When TiHf₂Mg₃N₆ in C2/m, monoclinic is calculated with PBEsol, the harmonic mean of the directional hole effective masses is 0.434 mₑ, the GH is 145.6 GPa, the polycrystalline Young's modulus (Hill) is 350.4 GPa, the Poisson's ratio νH in the Hill approximation is 0.203 and the speed of sound (longitudinal, polycrystalline) is 7.322 km/s. When the (100) face of Hg₂MgSe₃ in Imm2, orthorhombic (10.8 Å thick film) is calculated with LDA, the valence band maximum below the vacuum level is 5.64 eV.